Calculated properties

formula & space group & functional & volume [Å³/atom] \\
\hline
In5AuAlN7 & R3m & PBEsol & 11.9 \\
Y3Ni3Zn2N2 & R-3m & r2SCAN & 15.7 \\